DFT results

Crystal & Symmetry & Functional & Result & experimental value \\
\hline
rhombohedral intermetallic FePd$_{3}$ & R$\bar{3}$m & r²SCAN & density of states at the Fermi energy 0.70 per eV per atom & - \\
monoclinic AuSiAs & C2 & r²SCAN & hole mass 14° off the c-axis 0.097 m₀; hole effective mass along the b axis 0.42 m₀; m$_{h}$ at 14° to the (100) plane normal 1.9 m₀ & - \\
hexagonal LaPuH$_{2}$I$_{4}$ & P$\bar{6}$m2 & r2SCAN+rVV10 & hole eff. mass (ab plane) 25 m₀ & - \\
tetragonal yttrium iron cobalt silicide (Y$_{2}$Fe$_{3}$CoSi$_{4}$) & P$\bar{4}$m2 & r2SCAN + SOC & magnetization due to electron spin 0.35 T & - \\
Ti8Ga2C3N3 & P-3m1 & r²SCAN & main component V$_{zz}$ of the EFG tensor at Ga -14.9 ×10²¹ V/m²; asymmetry parameter η of the Ga EFG tensor 0.00; magnitude of C$_{Q}$(Ga) 61.6 MHz; highest Ga NQR frequency 30.8 MHz & - \\
Mn3Pd12Au & P4/mmm & r²SCAN & average Bader charge of Mn 0.98 e; average Bader charge of Pd -0.23 e; average Bader charge of Au -0.17 e & - \\
SrAu4In5 & C2/m & r²SCAN & density of states at the Fermi energy 0.29 per eV per atom & - \\
Rb2KCdF6 & P-1 & HSE06 & maximum magnitude of the atomic-sphere moment μ(F) 0.23 Bohr magnetons; maximum magnitude of the atomic-sphere moment μ(Cd) 0.23 Bohr magnetons & - \\
tetragonal yttrium magnesium chromium oxide (YMg$_{30}$CrO$_{32}$) & P4/mmm & HSE06 & calculated band gap 0.6 eV & - \\
orthorhombic mercury zinc telluride (HgZnTe$_{2}$) & Pmn2$_{1}$ & r2SCAN+rVV10 shifted to the HSE06 gap & static refractive index n(0) 3.02; ε$_{inf}$ 9.14; real refractive index (589 nm) 3.35; double refraction at long wavelengths 0.076; 589 nm birefringence 0.121; direct optical absorption onset E$_{onset}$ at 1 μm⁻¹ 1.10 eV & - \\
KCu2H3P2O8F2 & C2/m & r²SCAN & band gap pressure coefficient -18.9 meV/GPa; calculated change in band gap per unit volumetric strain 0.85 eV; calculated change in the smallest direct energy gap per unit volumetric strain 1.00 eV; logarithmic volume derivative of the magnetic moment -0.01; K 44.8 GPa & - \\
orthorhombic rubidium permanganate & Pnma & r²SCAN & energy above the ground-state hull 12 meV atom⁻¹; E$_{coh}$ 4.13 eV/atom; theoretical density 3.31 g/cm3 & density = 3.235 g/cm³ (283.55 K) \\
cubic chromium sulfide (Cr$_{3}$S$_{4}$) & Fd$\bar{3}$m & r²SCAN & absorption cross section per particle volume (C$_{abs}$/V) for a small sphere immersed in water, 400 to 700 nm 14 μm²/μm³; absorption cross section per particle volume (C$_{abs}$/V) for a small sphere immersed in water, 700 to 1350 nm 4.4 μm²/μm³ & - \\
ScPtAs & F-43m & r²SCAN & incompressibility 130 GPa & - \\
tetragonal intermetallic Ba$_{2}$MgAg$_{4}$Zn$_{3}$ & P$\bar{4}$m2 & r²SCAN & magnitude of C$_{Q}$(Mg) 3.14 MHz; highest Mg NQR frequency 0.943 MHz & - \\
trigonal BaCu$_{2}$GeS$_{4}$ & P3$_{1}$21 & r²SCAN & conduction-band density-of-states effective mass 0.29 m₀; conduction band effective density of states N$_{c}$ at room temperature 4e+18 cm⁻³; energy distance from the lowest conduction band to the next 0.51 eV; effective mass of holes 1.2 m₀; effective hole mass for density of states calculations 1.5 m₀; N$_{V}$ (300 K) 4.7e+19 cm⁻³ & - \\
CaY2S4 & Pnma & r²SCAN & incompressibility 66 GPa & - \\
triclinic C$_{7}$H$_{14}$BrNO & P$\bar{1}$ & r2SCAN+rVV10 & hole effective mass along a 2.3 m₀; hole mass 3° off [01$\bar{1}$] 40 m₀ & - \\
LiMgAlF6 & P321 & r²SCAN & magnitude of C$_{Q}$(Mg) 0.998 MHz; highest Mg NQR frequency 0.266 MHz & - \\
tetragonal Ti$_{2}$VNiIr$_{2}$Al$_{2}$ & P$\bar{4}$m2 & r²SCAN & Pugh's ratio B/G 1.88; longitudinal acoustic velocity 5.97 km/s; transverse wave speed c$_{T}$ 3.33 km/s; Debye-averaged speed of sound 3.71 km/s; Debye temperature T$_{D}$ 458 K; minimal lattice thermal conductivity (k$_{min}$) 1.2 W m⁻¹ K⁻¹ & - \\
trigonal cesium neptunium vanadium bromide (CsNpVBr$_{6}$) & P312 & r2SCAN+U & saturation magnetic polarisation J$_{s}$ 0.22 T & - \\
monoclinic Ba$_{4}$AsI$_{5}$ & C2/m & r2SCAN+rVV10 & I 5p orbital occupancy per atom 5.7; band center ε_5p − E$_{VBM}$ of occupied I states -2.63 eV & - \\
LaGa & Pm-3m & r²SCAN & La 5d orbital occupancy per atom 2.2; occupied La 5d band centre relative to E$_{F}$ -1.90 eV; La 4f orbital occupancy per atom 0.2; occupied La 4f band centre relative to E$_{F}$ -0.98 eV; Ga 4s orbital occupancy per atom 1.2; occupied Ga 4s band centre relative to E$_{F}$ -5.84 eV & - \\
hexagonal intermetallic Hf$_{6}$AuAl$_{2}$ & P$\bar{6}$2m & r²SCAN & interband imaginary permittivity ε″ at 0.5 eV 46; interband imaginary permittivity ε″ at 0.75 eV 23; interband imaginary permittivity ε″ at 1 eV 18; interband imaginary permittivity ε″ at 1.25 eV 17; interband imaginary permittivity ε″ at 1.5 eV 19; interband imaginary permittivity ε″ at 2 eV 24 & - \\